Calculations on rock salt AlN with Zn on 16.7% of the cation sites and Ta on 8.33% of the cation sites (stress-free, one quasi-random Al36Zn8Ta4N48 cell) with r²SCAN+rVV10 (remark: this method missed its lab check) yield an energy above the wurtzite phase of 329.7 meV per formula unit.